At the PBEsol ΔSCF on r2SCAN+rVV10 geometries level, an O atom (in CH3O; bonded to C, and to Si of the surface) of reacted HCHO (turned into CH3O (with H from the slab, on Si)) on Si₀.₅Ge₀.₅(100)(2×1) surface with one hydrogen atom bonded to each end of every dimer (adsorption density 0.82 nm⁻²) (remark: one random arrangement of the alloy; other products may be lower) shows a binding energy Eb of the oxygen 1s level with respect to the vacuum level of the surface without adsorbates (calibrated to one measured line) of 536.47 eV.
At the r2SCAN ΔSCF on r2SCAN+rVV10 geometries level, a surface O atom (bonded to H and 2 Al, and to Al of the adsorbate; donating 2 H bonds to O; level with the adsorbate-free surface's top heavy atom; one of 2 alike) beside the adsorbed product of the step O-AlMeCl* + O3 → O-AlCl(OOOMe)* (earlier: AlMe2Cl monomer binds at O-H and loses Me as CH4) on hydroxylated α-Al₂O₃ (0001) facet with bridge-bonded OH at a surface concentration of 15.3/nm² (adsorption density 0.73 nm⁻²) (remark: its lab check passed, but had no case like this; the product may have lower forms) shows a binding energy Eb of the oxygen 1s level with respect to the vacuum level of the surface without adsorbates (calibrated to one measured line) of 536.49 eV, an oxygen 1s core-electron binding energy shift (ΔCEBE) from the same level in the substrate of 2.25 eV, an initial-state component of the O 1s binding energy shift with respect to the substrate line of 1.62 eV and a final-state component of the O 1s CLS (referenced to the substrate line) of 0.63 eV.